## Cd3PBr2Cl in Pm
DFT-PBEsol results
remark: without LO-TO splitting
highest-frequency Γ mode without LO–TO splitting: 353 cm-1

## hexagonal Cu$_{2}$Na$_{2}$SeTe in P-6m2, #187
DFT-r2SCAN results
formation energy from the elements: -0.7 eV/atom

## NaLa2AgTe4 in P2/m
DFT-HSE06 results
formation energy from the elements: -1.4 eV/atom

## trigonal ordered Sn$_{0.125}$Si$_{0.875}$ in P3m1, #156, +1.2% equibiaxial strain in (0001)
DFT-r2SCAN results
volume per atom: 22 Å^3/atom